{"formula": "gaseous SbFBr2", "case": "name: dibromofluoroantimony", "xc": "binary-encounter-Bethe (BEB) theory on Hartree-Fock orbitals with an ωB97M-V threshold", "remark": "not checked against measurements", "total ionisation cross section σ_ion for 100 eV electrons [Å²]": 11.5, "total ionisation cross section σ_ion for 200 eV electrons [Å²]": 8.88, "total ionisation cross section σ_ion for 500 eV electrons [Å²]": 5.12, "total ionisation cross section σ_ion for 1000 eV electrons [Å²]": 3.08}